First-principles data

Formula	Symmetry	Method	Result
Cs2RuCl5F	I4mm	r²SCAN+rVV10	Ru quadrupolar coupling magnitude 203 MHz; Ru NQR frequency ν$_{NQR}$ (highest line) 61.0 MHz; principal component of the electric field gradient at the fluorine site 12.5 ×10²¹ V/m²; EFG asymmetry (F) 0.00
Zr$_{3}$Mn$_{2}$Al	No. 123	r²SCAN	largest magnetic moment from the spin density integrated over an atomic sphere 3.68 Bohr magnetons
Sr$_{3}$Sb$_{2}$	No. 164	r²SCAN+rVV10	rate of change of the band gap with pressure -112 meV/GPa; computed volume deformation potential of the band gap a$_{V}$ 3.42 eV; computed volume deformation potential of the minimum direct band gap -0.46 eV; bulk modulus of elasticity 30.6 GPa
Li$_{2}$CeS$_{3}$	No. 12	r²SCAN	volume 20 Å³/atom
C16H28O2S2Si4	P-1	r²SCAN+rVV10	m$_{h}$ at 4° to [100] 4.6 m₀; hole effective mass m$_{h}$* at 13° from the b* axis 15 m₀
Ba$_{3}$Cu$_{2}$Ga$_{2}$	No. 12	r²SCAN	free-carrier plasma frequency 2.10 eV; root-mean-square Fermi velocity 2.77 ×10⁵ m/s; figure of merit ρ$_{0λ}$ 35.7 ×10⁻¹⁶ Ω m²; lowest plasma frequency ω$_{p}$ 1.75 eV; maximum plasma frequency 2.54 eV; resistivity × MFP along the best axis 26.7 ×10⁻¹⁶ Ω m²
K$_{2}$Cr$_{2}$HAsO$_{10}$	No. 145	r²SCAN	E above hull 7 meV per atom; cohesion energy 4.40 eV per atom; D$_{calc}$ 2.80 g/cm3
Ag$_{2}$CuF$_{4}$	No. 65	r²SCAN	magnetic polarization J 0.12 T; spin polarization at the Fermi level -65 %
NaLaCoWO$_{6}$	No. 4	r²SCAN+U	electron band mass 6.50 m₀
Y3MnAlS7	P6_3	r²SCAN shifted to the HSE06 gap	long-wavelength limit of the optical refractive index n$_{∞}$ 2.46; electronic contribution to the dielectric constant 6.05; n at 589 nm 2.59; birefringence Δn at long wavelengths 0.039; birefringence at 589 nm 0.065; Abbe number (ν$_{d}$) 13
SrCu$_{2}$Ag	No. 160	r²SCAN	reflectivity at 450 nm 52 %; reflectivity at 550 nm 57 %; reflectivity at 633 nm 65 %; reflectivity at 650 nm 67 %
Sc$_{2}$Pt$_{4}$AlSi$_{3}$	No. 115	r²SCAN	mean atoms-in-molecules (AIM) charge on Sc 1.68 e; mean atoms-in-molecules (AIM) charge on Pt -2.01 e; mean atoms-in-molecules (AIM) charge on Al 2.13 e; mean atoms-in-molecules (AIM) charge on Si 0.84 e
Na$_{2}$AgScF$_{6}$	No. 146	r²SCAN	mean atoms-in-molecules (AIM) charge on Na 0.91 e; mean atoms-in-molecules (AIM) charge on Ag 0.79 e; mean atoms-in-molecules (AIM) charge on Sc 2.23 e; mean atoms-in-molecules (AIM) charge on F -0.80 e
Ti5CrIr4	P4/mmm	r²SCAN	computed E$_{gap}$ 0.0 eV
BaSr$_{3}$Ni	No. 221	r²SCAN	electron population outside the atomic regions per formula unit 0.12
Y$_{2}$AgAuO$_{4}$	No. 187	r²SCAN+SOC	valence-band spin-splitting energy 0.00 meV; conduction band spin-splitting energy 0.00 meV
La$_{6}$Ni$_{2}$Au	No. 71	r²SCAN	n(La 5d) per atom summed over filled states 2.3; normalized first moment of the occupied La 5d projected density of states about E$_{F}$ -1.47 eV; n(La 4f) per atom summed over filled states 0.2; normalized first moment of the occupied La 4f projected density of states about E$_{F}$ -1.37 eV; n(Ni 3d) per atom summed over filled states 8.8; normalized first moment of the occupied Ni 3d projected density of states about E$_{F}$ -2.15 eV
TlYMgCl$_{6}$	No. 163	r²SCAN+rVV10	E above hull 34 meV per atom; cohesion energy 4.03 eV per atom; D$_{calc}$ 3.35 g/cm3; ΔE$_{f}$ with SOC -2.185 eV per atom
Mg$_{2}$Ni$_{21}$B$_{6}$	No. 225	r²SCAN	n(Ni 3d) per atom summed over filled states 8.8; normalized first moment of the occupied Ni 3d projected density of states about E$_{F}$ -2.07 eV; n(B 2p) per atom summed over filled states 2.8; normalized first moment of the occupied B 2p projected density of states about E$_{F}$ -4.77 eV
Ca$_{2}$Zn$_{2}$Bi$_{3}$	No. 12	r²SCAN+rVV10	partial DOS of Ca 3d states at E$_{F}$ per eV and Ca atom 0.008; partial DOS of Zn 3d states at E$_{F}$ per eV and Zn atom 0.001; partial DOS of Bi 6s states at E$_{F}$ per eV and Bi atom 0.001; partial DOS of Bi 6p states at E$_{F}$ per eV and Bi atom 0.031
IrPt$_{3}$	No. 166	r²SCAN	magnetic moment 0.0 μB/atom
Sc$_{2}$MnSi$_{2}$	No. 12	r²SCAN	n(Sc 3d) per atom summed over filled states 1.9; normalized first moment of the occupied Sc 3d projected density of states about E$_{F}$ -1.99 eV; n(Mn 3d) per atom summed over filled states 5.8; normalized first moment of the occupied Mn 3d projected density of states about E$_{F}$ -2.77 eV; n(Si 3p) per atom summed over filled states 3.3; normalized first moment of the occupied Si 3p projected density of states about E$_{F}$ -3.20 eV
BaMg2Ti2O7	Imm2	HSE	computed E$_{gap}$ 3.8 eV
YPd4CuAl2	R-3m	r²SCAN	average Bader volume of Y 15.1 Å³; average Bader volume of Pd 22.1 Å³; average Bader volume of Cu 11.0 Å³; average Bader volume of Al 7.9 Å³
MgHf$_{2}$TiN$_{4}$	No. 74	r²SCAN	σ$_{abs}$/V for a small spherical nanoparticle in water at λ = 400–700 nm 26 μm²/μm³; σ$_{abs}$/V for a small spherical nanoparticle in water at λ = 700–1350 nm 15 μm²/μm³
Sc4RuPd2In	R-3m	r²SCAN	CIELAB lightness 70; a* (CIELAB colour) -1; yellowness (b*) -3; C* 3
HfCoSn	No. 189	r²SCAN	relative change in magnetic moment per unit volumetric strain, (dM/M)/(dV/V) 1.68; bulk modulus of elasticity 148 GPa
PtAg$_{2}$Au$_{5}$	No. 55	r²SCAN	n(Pt 5d) per atom summed over filled states 9.3; normalized first moment of the occupied Pt 5d projected density of states about E$_{F}$ -2.34 eV; n(Ag 4d) per atom summed over filled states 9.9; normalized first moment of the occupied Ag 4d projected density of states about E$_{F}$ -4.42 eV; n(Au 5d) per atom summed over filled states 9.8; normalized first moment of the occupied Au 5d projected density of states about E$_{F}$ -4.25 eV
Cu$_{3}$SiO$_{4}$	No. 121	r²SCAN	ε″ (interband, 3 eV) 0.62; ε″ (interband, 5 eV) 1.6
α-Bi$_{2}$B$_{8}$O$_{15}$	-	r²SCAN	average Bader volume of Bi 20.6 Å³; average Bader volume of B 1.5 Å³; average Bader volume of O 15.8 Å³
CaAgAl	No. 62	r²SCAN	n(Ag 4d) per atom summed over filled states 9.8; normalized first moment of the occupied Ag 4d projected density of states about E$_{F}$ -5.50 eV; n(Al 3p) per atom summed over filled states 2.9; normalized first moment of the occupied Al 3p projected density of states about E$_{F}$ -2.25 eV
InGa2	Cmmm	r²SCAN	real part of the dielectric function at 633 nm -51; optical dielectric constant (imaginary part, 633 nm) 21